At the HSE06 on r2SCAN geometries level, a Ga atom (bonded to 5 O at 1.88 to 2.06 Å) in a-In-Ga-O (cation ratio In:Ga = 2:1) (melt-quench model no. 4, without defects) (remark: such values missed their lab check; a learned potential made the glass) shows a ⁷¹Ga quadrupole coupling constant (C_Q) of -24.6 MHz. According to LAK on r2SCAN geometries, a Zn atom (bonded to 5 O; to 4 O without the defect; 2.34 Å from the defect) at interstitial H (charge -1; as a hydroxyl; nearest metals Zn at 2.3 Å, Zn at 2.4 Å, Ga at 2.6 Å, In at 2.6 Å and In at 3.0 Å) in amorphous In-Ga-Zn-O (In:Ga:Zn = 1:3:2) (remark: such values missed their lab check; a learned potential made the glass; metals trap two of the electrons, and in HSE06 such forms are almost never as stable as charge +1) has a C_Q (e²qQ/h) of ⁶⁷Zn of -16.5 MHz. At the r2SCAN level, substitutional Al at the Ni site of the Si-terminated NiSi2(111)/Ti-terminated TiN(111) coincident-site heterointerface (area per solute 0.88 nm², supercell with 7:12 surface cells, rotation angle 10.9°, in-plane strains in TiN of -2.8% and -2.8%) (remark: this method missed its lab check; an idealized interface, with no sites tried inside the TiN; the conductor would break within itself first) shows a change in ideal work of separation per segregant atom, Rice-Wang thermodynamic model, segregant on the NiSi2 fracture surface (negative if embrittling) of 0.19 eV and a change in Griffith work of interfacial separation due to the solute, per unit area, solute on the NiSi2 free surface after cleavage of 0.03 J m⁻². According to DD-r2SCAN, a substitutional Ti impurity at the Mg site (TiMg) in periclase (MgO) (μ_tot(q = +1) = 1 μB, μ_tot(q = 0) = 2 μB) has an ε(+/0) − E_v of 5.89 eV and a donor ionization energy (+/0) of 2.73 eV. At the r2SCAN level, a complex of a substitutional F impurity at the C site and a substitutional Be impurity at the Si site (FC–BeSi) in 4H-SiC (4H polytype, -1 charge state, at the C site with 4 Si neighbors at 1.89 Å and the Si site with 4 C neighbors at 1.89–1.90 Å) (remark: such values missed their lab check) shows a mean initial-state C 1s binding energy shift of 2 atoms at 2.1 Å from the defect centre, relative to the pristine crystal of -1.34 eV, a defect-induced change in the 1s binding energy of one carbon atom 2.5 Å from the center of the defect (initial-state model, relative to the perfect crystal) of -1.03 eV and a mean initial-state C 1s binding energy shift of 2 atoms at 3.1 Å from the defect centre, relative to the pristine crystal of -0.39 eV. At the r2SCAN+rVV10 level, the reaction Si-H* + Si(NMe2)4 → Si-Si(NMe2)3* + HNMe2 (ligand exchange on a hydrogen-ended surface) on H-saturated Si(100)-2×1 (two H per dimer, one on each Si) (slab area 1.18 nm² per cell) (remark: the saddle covers only part of the step; so low a frequency is only rough) shows a lower bound on the imaginary frequency of the transition state of 47 cm-1. According to PBEsol on r2SCAN geometries, one impact of a neutral 25 eV Ar atom on single free layer of graphene (incident along the normal, aimed at a point 0.1 Å from the highest C atom, on a line that passes 0.10 Å from C at the top and 1.36 Å from C at the top, slab at 0 K, at the moment of the greatest force on the projectile) (remark: not checked against measurements; one trajectory, not a mean) has a PE vs. resting slab + distant projectile of 11.63 eV. According to HSE06 ΔSCF on r2SCAN+rVV10 geometries, a C atom (in C11H10Co2O5; bonded to 2 C and 2 Co) of the adsorbed product of the step CCTBA → CO* + C11H10Co2O5* (CCTBA dissociates at its Co-C bond) on clean monoclinic HfO2(-111) surface (θ = 0.76 nm⁻²) (remark: its lab check passed, but had no case like this; the product may have lower forms) has a binding energy E_b of the carbon 1s level with respect to the vacuum level of the surface without adsorbates (calibrated to one measured line) of 289.65 eV. According to binary-encounter-Bethe (BEB) theory on G0W0 levels//ωB97X-D3(BJ), gaseous SnHBr (name: bromohydridotin) (remark: not checked against measurements) has a Maxwellian electron-impact ionization rate coefficient at T_e = 2 eV of 5.6e-16 m³/s, a Maxwellian electron-impact ionization rate coefficient at T_e = 3 eV of 3.9e-15 m³/s, a Maxwellian electron-impact ionization rate coefficient at T_e = 5 eV of 2.1e-14 m³/s and a Maxwellian electron-impact ionization rate coefficient at T_e = 10 eV of 9e-14 m³/s. At the HSE06 level, a complex of a substitutional P impurity at the N site and a substitutional Mg impurity at the Ga site (PN–MgGa) in wurtzite GaN (charge 0, spin 1/2, about C3v symmetry, nucleus: N with 4 Ga at 1.95 to 1.96 Å, 3.26 Å from the atom with the most spin, mean of 3 alike) shows a site-projected net spin of p character (PAW sphere) of 0.033 electrons. According to r2SCAN+rVV10//rev-vdW-DF2, splitting of chemisorbed Al(C2H5)Cl2 into adsorbed Al(C2H5)Cl and a chlorine adatom on Al-terminated Ni2Al3(10-11) (remark: the same calculation in rev-vdW-DF2 missed its lab check) has an E_a from the adsorbed reactant of 0.44 eV and a transition-state energy relative to the gas-phase reactant of -2.08 eV. At the r2SCAN+rVV10 level, rutile TiO2 with 2 Sc for Ti and 1 O vacancy in 8 formula units (lowest arrangement found, (101) film clamped to the lattice of RuO2, space group P1, the ideal rutile cell's axes) (remark: not checked against measurements; the film keeps a shear from its dopants' order) shows a unit-cell edge length a of 4.617 Å, a b-axis length of 4.469 Å and a c-axis lattice constant of 3.080 Å. At the r2SCAN level, an O atom (bonded to 4 In; 3.68 Å from the defect) at an O vacancy holding one H (charge +1; as H on metal; the missing O was bonded to 2 In and 2 Zn; nearest metals Zn at 1.9 Å, In at 2.1 Å, Zn at 2.6 Å, In at 3.0 Å and In at 3.6 Å) in amorphous In-Zn oxide (In:Zn = 1:1) (remark: such values missed their lab check; a learned potential made the glass) shows a ¹⁷O quadrupolar coupling constant C_Q of -2.51 MHz and an EFG asymmetry parameter η of 0.88. At the G0W0@ωB97X-D3(BJ)//ωB97X-D3(BJ) level, gaseous Ir(Me-amd)(cod) (name: (1,5-cyclooctadiene)(N,N'-dimethylacetamidinato)iridium) (remark: not checked against measurements) shows an ionisation energy of occupied level 19, counted from the highest, degenerate levels grouped of 16.7 eV, an ionisation energy of occupied level 20, counted from the highest, degenerate levels grouped of 17.3 eV, an ionisation energy of occupied level 21, counted from the highest, degenerate levels grouped of 17.7 eV, an ionisation energy of occupied level 22, counted from the highest, degenerate levels grouped of 19.1 eV, an ionisation energy of occupied level 23, counted from the highest, degenerate levels grouped of 20.9 eV and an ionisation energy of occupied level 24, counted from the highest, degenerate levels grouped of 21.1 eV. According to LAK on r2SCAN geometries, an O atom (bonded to 3 In and 1 Zn; 2.49 Å from the defect) at interstitial H (charge -1; as H on metal; nearest metals Zn at 1.8 Å, In at 1.9 Å, In at 2.3 Å, Zn at 2.8 Å and Zn at 3.2 Å) in a-In-Zn-O (cation ratio In:Zn = 1:2) (remark: such values missed their lab check; a learned potential made the glass; usually not the lowest form at this charge; includes a lasting rearrangement of the glass; the sign means little, as η is near 1) has a ¹⁷O quadrupolar coupling constant C_Q of 1.51 MHz. According to one-shot HSE06 on r2SCAN+rVV10 orbitals and geometries, a free-standing (010) slab of polar orthorhombic (Pca21) ZrO2 with 6 cation layers (polar axis along c, 2×1 supercell, clean surfaces, 2 La substituting for Zr in the outermost cation layer, 1 O vacancy, both per 54 Å² supercell) (remark: not checked against measurements; includes a lasting rearrangement of the host; the k-mesh can miss a band edge) has an E_vac − E_VBM at the surface closest to the dopants of 6.72 eV, a far-side ionization potential (IP) of 8.77 eV, an electron affinity of the surface near the dopants of 1.42 eV, an E_EA at the face opposite the dopant side of 3.47 eV and a theoretical bandgap energy (counting any surface states) of 5.29 eV. At the harmonic transition-state theory on RPBE//rev-vdW-DF2 level, the reaction TiCpCl3* → Ti(cyclo[CCHCHCHCH])Cl3* + H* on Al-terminated Al3Ti(110) precovered with 2.9 CH3CH(CH2)CH3 per nm² (cell cross-section 1.4 nm^2) (remark: the program warned about an electronic state; the layer rearranges into a higher form than its reference, and a lower one may exist; the search may have missed a lower arrangement of the layer; may be too fast, as any rise to the separated fragments isn't counted; the reactant is unbound in this method, so this means little) shows a log10 of the forward rate coefficient in s⁻¹ at 200 °C of -9.6, a log10 of the forward rate coefficient in s⁻¹ at 300 °C of -5.8 and a log10 of the forward rate coefficient in s⁻¹ at 400 °C of -3.2. According to PBEsol, wurtzite Al0.67Sc0.33N alloyed with Zn at 8.33% of the metal sites and O at 8.33% of the non-metal sites (unstressed, one Al28Sc16Zn4N44O4 SQS, uniform polarity inversion across the flat-layer hexagonal state) has a half of the polarisation reversal 2P_s along the c-axis of 98.3 μC cm⁻². According to DD-PBE0 on HSE06 geometries, N on O's site next to interstitial Li in wurtzite ZnO (space group P63mc) (charge +1, spin 1/2, about Cs symmetry, nucleus: O with 4 Zn at 1.94 to 2.01 Å, 3.24 Å from the atom with the most spin, mean of 2 alike) has an isotropic hyperfine parameter a for ¹⁷O of -5.05 MHz, an axial component of the ¹⁷O hyperfine tensor, (A∥ − A_iso)/2 of -5.88 MHz, a ¹⁷O quadrupolar coupling constant C_Q of -0.69 MHz and a ∫(ρ↑ − ρ↓) dV over the atom's Voronoi cell of 0.032 electrons. According to HISS, a substitutional Au impurity at the Ti site (AuTi) in antiferrodistortive SrTiO3 (μ_tot(q = -2) = 1 μB, μ_tot(q = -3) = 0 μB) (remark: one charge is never the lowest (negative U); one vibration describes it poorly; depends on the cell's size; may include a distortion of the host itself; such values missed their lab check) has an electron–phonon coupling strength (Huang–Rhys factor) in charge state -2, from the geometry of charge state -3 of 90, an accepting-mode phonon energy ħΩ for charge state -2, along the -2/-3 configuration coordinate of 17 meV, an electron–phonon coupling strength (Huang–Rhys factor) in charge state -3, from the geometry of charge state -2 of 92, an accepting-mode phonon energy ħΩ for charge state -3, along the -2/-3 configuration coordinate of 19 meV and an emission bandwidth at 0 K for hole capture by a center of charge -3 of 0.43 eV. At the HISS level, interstitial O near the interface of SiO2 on Si(111) (0.6 Å into the Si from interface 1, bonded to 2 Si at charge 0, bonded to 2 Si at charge -2, Fermi level at the VBM of Si, against O2 molecules) (remark: one site in one model; its depth differs with its charge; not checked against measurements) shows an E_form(q = -2) of 1.59 eV. At the r2SCAN+rVV10 level, a bilayer of α-In2Se3-type Al2Se3 (fourfold side down) on α-In2Se3-type Al2Se3 (fourfold side up) with its upper layer shifted 5/12 of the cell's long diagonal from AcBbA AcCbA stacking (sites lettered from the bottom, anions in capitals, AcBbA BaAcB is at 1/3) (remark: not checked against measurements) shows an energy relative to AcBbA BaAcB stacking of 7.35 meV per unit cell and an interlayer separation measured between the facing planes of atoms of 3.410 Å. At the rev-vdW-DF2 level, CH3CH(CH3)OH on Ru(0001) with 1.3 hfac nm⁻² preadsorbed (1.59 nm² cell, hfac: hexafluoroacetylacetonate) shows a minimum bond length from adsorbed-species oxygen to surface ruthenium of 2.15 Å, a longest C–C bond in the adsorbed species of 1.52 Å and an adsorbate C–O bond length of 1.47 Å. According to PBE0-D3(BJ) on r2SCAN+rVV10 geometries, the reaction Ca-O + NH3 → Ca-NH2 + H-O of one molecule with one Ca-O bond in CaMgSi2O6 glass (one 2.44 Å bond taken as typical, Ca (attacked, 5 O neighbours) and O (leaving, 1 Si, 1 Mg and 2 Ca neighbours at 90°, 95° and 123° to the bond)) (remark: the same calculation in r2SCAN+rVV10 missed its lab check on reaction energies; a learned potential made the glass; other bonds change too; the search is unsure in glasses with a metal) has an energy change on reaction, starting from the free gas and the gas-free glass (negative when favoured) of 1.60 eV. According to LDA, double-layer MoSSe with AbA BcB stacking order and S-terminated outer surfaces (planes S, Mo, Se, Se, Mo, S) (4 GPa out-of-plane compression, bottom-to-top site notation, anions capitalized) (remark: not checked against measurements) has an interlayer separation measured between the facing planes of atoms of 2.783 Å, a potential step ΔV (upper minus lower vacuum) of -93.3 mV, an interlayer shear phonon frequency with the layers treated as rigid of 32.6 cm-1, an interlayer breathing mode frequency in the rigid-layer approximation of 52.8 cm-1, an energy difference between the two topmost valence bands at K of 123 meV and an average electrostatic potential at the top-layer atoms relative to the bottom-layer atoms of -85.3 mV. At the RPBE level, CdS (space group F-43m) (fully relaxed (111)[1-10] shear deformation) shows a true stress in shear at 21% strain of 2.20 GPa, a true stress in shear at 24.5% strain of 2.44 GPa, a true stress in shear at 28% strain of 2.63 GPa, a true stress in shear at 31.5% strain of 2.77 GPa, a true stress in shear at 35% strain of 2.87 GPa and a true stress in shear at 38.5% strain of 2.85 GPa. At the HSE06//r2SCAN+rVV10 level, the removal of one surface atom as TiCl4(g) on initially bare anatase TiO2(001), after replacing 7.0 O per nm² by 2 Cl each (1.28 nm² cell) (remark: not checked against measurements; a rebuilt layer, which a real surface needn't reach; an upper bound; the starting surface has a lower form) shows an E_removal (easiest site found, any ligands from the surface) of 1.59 eV. According to r2SCAN+rVV10, the etch step (*N)3SiF + HF(g) + HF(g) → (*N)2SiF2 + *NH + HF(g) (HF breaking the Si-N back bond, with a second HF as the proton's relay) on amorphous Si3N4 with 4.3 NH2 and 4.3 NH per nm² (at the Si that starts bonded to F at 1.60, N at 1.73, N at 1.76 and N at 1.78 Å, whose 1.78 Å bond breaks, 1.16 nm² cell) (remark: its edge-sharing tetrahedra may be unusually reactive; one patch of a glass that a learned potential made; one site of one small amorphous model; the surface is metastable, as it has a lower form) has a ZPE contribution to the overall reaction energy (reactants and products both separated) of 0.13 eV. According to DD-r2SCAN, a complex of an O vacancy and a substitutional Y impurity at the Zr site (VO–YZr) in HfZrO4 (space group Pc) (at an O site coordinated by 1 Hf and 2 Zr (mean distance 2.11 Å), magnetic moment 1 μB in charge state 0 and 0 μB in charge state -1, metastable configuration in charge state -1) (remark: the pair isn't bound at some charges) has a configuration-coordinate difference ΔQ between the q = 0 and q = -1 equilibrium geometries of 2.31 amu^½ Å and a maximum ionic displacement between the 0 and -1 charge states of 0.11 Å. According to HSE06, a near-interface Si vacancy in SiO2/Si0.5Ge0.5(001) with the Si0.5Ge0.5 strained to match Si (4.9 angstroms inside the Si0.5Ge0.5 from interface 1, at a site with 2 Ge and 2 Si bonds) (remark: one site in one model; this method missed its lab check) has a Fermi-contact term A_iso for Si-29, atom of highest spin density, q = -1 of -465.2 MHz. At the LAK ΔSCF on r2SCAN geometries level, a Ga atom (neighbours O at 1.91, 1.92, 1.96 and 1.98 Å; H at 1.66 Å; nearest metal Zn at 2.84 Å; 1.66 Å from the defect) at interstitial H (charge -1; as H on metal; nearest metals Ga at 1.7 Å, Zn at 1.8 Å, Zn at 2.3 Å, Ga at 2.4 Å and Ga at 3.5 Å) in amorphous In-Ga-Zn-O (In:Ga:Zn = 1:1:2) (remark: not checked against measurements; a learned potential made the glass; usually not the lowest form at this charge; without the cell's charged background, about 0.2 eV higher per unit of positive charge) shows a gallium 2p core-level binding energy minus its mean value in the film without defects of -0.19 eV. At the RPBE on r2SCAN geometries level, vacancy-mediated Mn diffusion in IrAl (space group Pm-3m) (replacing aluminum, with an aluminum-site vacancy as its partner) (remark: not checked against measurements) shows a vacancy–solute binding energy, positive for attraction of -0.14 eV.